transition-state theory on HSE06-D3(BJ)//r2SCAN+rVV10 predicts that the reaction O-H* + Ru(EtCp)2 → O-Ru(EtCp)* + EtCpH (Ru(EtCp)2 = bis(ethylcyclopentadienyl)ruthenium) at a full inhibitor layer of butanoic acid (bound by nPrCOOH + OH* → C4H7O2* + H2O; 3.4 per nm²), less one molecule per cell, on amorphous SiO2 with 4.1 OH per nm² (1.45 nm² cell, gas at 10 Pa) (remark: not checked against measurements; an unconfirmed saddle; one patch of a glass that a learned potential made; the separated products may be too high; the slab has a lower form; with estimated vibrations) has a log10 of the site-normalised net rate (s⁻¹) at 150 °C, parallel reactions not considered of -20.7, a log10 of the site-normalised net rate (s⁻¹) at 250 °C, parallel reactions not considered of -17.4 and a log10 of the site-normalised net rate (s⁻¹) at 350 °C, parallel reactions not considered of -15.1.